Simulation summary

- amorphous InGaZnO4, In atom (bonded to 5 O at 2.10 to 2.27 Å), defect-free, quenched sample 3: r²SCAN with semicore states (remark: such values missed their lab check, which had only other elements; a learned potential made the glass) ¹¹⁵In NMR quadrupolar coupling parameter C_Q 117 MHz